First-principles data

* Fe3 Mn1 (No. 166): DFT-PBEsol density of states within about 0.4 eV of the Fermi energy 1.206 states/eV per atom, spin polarization near the Fermi level 43.02 %, largest on-site spin moment 1.991 μB
* La2 S5 Sn1 (No. 55): DFT (r2SCAN) (remark: doubtful) density of states within about 0.4 eV of the Fermi energy 0.034 states/eV per atom
* Pb1 S3 Sn1 (No. 160), In-for-Pb substitution, under +0.8% of biaxial strain in the (0001) plane (on the ordered crystal's own axes), 14.3% In: DFT (LDA) density of states within about 0.4 eV of the Fermi energy 0.217 states/eV per atom
* Al1 Ga1 N1 P1 (No. 25), O-for-P substitution, 12.5% O: DFT-PBEsol density of states within about 0.4 eV of the Fermi energy 0.083 states/eV per atom
* Ge1 Se3 Sn2 Te3, atomically thin sheet: DFT-PBE density of states within about 0.4 eV of the Fermi energy 0.389 states/eV per atom, ΔE_mix vs. isostructural 2D Sn2GeSe6 and 2D Sn2GeTe6 26.98 meV atom⁻¹
* Ni1 Si2 (No. 225), neutral Ni vacancy defect, 24-atom cell: DFT-PBEsol density of states within about 0.4 eV of the Fermi energy 0.292 states/eV per atom
* Al1 C2 Cd1 Ti4 (No. 187): DFT-PBE density of states within about 0.4 eV of the Fermi energy 0.552 states/eV per atom
* Co2 Ir1 (No. 71), under +4.5% of biaxial strain in the (010) plane: DFT (r2SCAN) density of states within about 0.4 eV of the Fermi energy 1.155 states/eV per atom, largest on-site spin moment 1.991 μB
* ordered Hf0.5Zr0.5STe (No. 6), As-for-S substitution (site 2 of 4), 25% As: DFT (r2SCAN) density of states within about 0.4 eV of the Fermi energy 0.249 states/eV per atom
* C3 Hf4 N1 (No. 166), P-for-C substitution (site 2 of 2), 1 in 12: DFT-PBE density of states within about 0.4 eV of the Fermi energy 0.182 states/eV per atom
* Al10 Nb1 W1 (No. 149): SCAN (remark: doubtful) density of states within about 0.4 eV of the Fermi energy 0.275 states/eV per atom
* Au3 Cu3 Sn2 (No. 38): DFT (LDA) density of states within about 0.4 eV of the Fermi energy 0.292 states/eV per atom
* TaPt3S8, sheet: DFT-PBE (remark: doubtful) density of states within about 0.4 eV of the Fermi energy 0.274 states/eV per atom
* ordered Sn0.2Si0.1Ge0.7 (No. 8): DFT-PBEsol density of states within about 0.4 eV of the Fermi energy 0.066 states/eV per atom, formation energy referenced to the C2/m phases of SnGe4 and SnSi4 5.838 meV atom⁻¹
* W2MoSi6 (C2/m): DFT (r2SCAN) density of states within about 0.4 eV of the Fermi energy 0.097 states/eV per atom
* Pt5InP (P4/mmm): DFT-PBE density of states within about 0.4 eV of the Fermi energy 0.253 states/eV per atom
* marcasite FeTe2 (Pnnm): MS2 density of states within about 0.4 eV of the Fermi energy 0.055 states/eV per atom
* Ac1 Ba3 (No. 194), Y-for-Ba substitution, 1 in 18: DFT-PBEsol density of states within about 0.4 eV of the Fermi energy 1.670 states/eV per atom
* Hf1 N3 Zr2 (No. 10), neutral Hf vacancy defect, 24-atom cell: DFT-PBE density of states within about 0.4 eV of the Fermi energy 0.273 states/eV per atom
* Co3 Fe2 Ni3 (No. 115): WC density of states within about 0.4 eV of the Fermi energy 0.896 states/eV per atom, spin polarization near the Fermi level -37.91 %, largest on-site spin moment 2.690 μB
* C1 N2 Zr3 (No. 164), neutral N vacancy defect, 24-atom cell: DFT-PBE density of states within about 0.4 eV of the Fermi energy 0.291 states/eV per atom
* pyrite-type PdAs2, S-for-As substitution, 6.25% S: DFT-PBE density of states within about 0.4 eV of the Fermi energy 0.293 states/eV per atom
* Fe2Pt3PdNi2 (Cmmm): DFT (r2SCAN) density of states within about 0.4 eV of the Fermi energy 0.615 states/eV per atom, spin polarization near the Fermi level -56.03 %, largest on-site spin moment 3.499 μB
* C1 Ta1 (No. 139), under -1.6% of biaxial strain in the (001) plane: DFT-PBEsol density of states within about 0.4 eV of the Fermi energy 0.303 states/eV per atom
* ordered Hf0.5Zr1.5CN (No. 65): DFT-PBE density of states within about 0.4 eV of the Fermi energy 0.254 states/eV per atom, formation energy referenced to the Cmmm phases of HfZr3N4 and HfZr3C4 -46.42 meV atom⁻¹
* Al2 Co1 Ir1 (No. 123): DFT-PBEsol density of states within about 0.4 eV of the Fermi energy 0.327 states/eV per atom, spin polarization near the Fermi level 10.50 %, largest on-site spin moment 0.245 μB
* Al9 Ta2 Ti1 (No. 12): r2SCAN+rVV10 density of states within about 0.4 eV of the Fermi energy 0.243 states/eV per atom
* ordered Ta0.25Nb0.75N (No. 187), neutral Nb vacancy defect (site 2 of 2), 32-atom cell: DFT (r2SCAN) density of states within about 0.4 eV of the Fermi energy 0.266 states/eV per atom
* Ge3 La1 V1 (No. 194), K-for-La substitution, 1 in 6: DFT-PBEsol density of states within about 0.4 eV of the Fermi energy 0.425 states/eV per atom
* TaNbN2 (Cm), neutral Ta vacancy (site 1 of 2), 24-atom cell: DFT (r2SCAN) density of states within about 0.4 eV of the Fermi energy 0.194 states/eV per atom
* Cd1 Fe1 Mg6 O8 (No. 123): DFT-PBE (remark: doubtful) density of states within about 0.4 eV of the Fermi energy 0.178 states/eV per atom, spin polarization near the Fermi level -90.97 %
* Nb1 S4 W1 (No. 187), neutral W vacancy defect, 24-atom cell: GFN1-xTB (tight binding) density of states within about 0.4 eV of the Fermi energy 0.710 states/eV per atom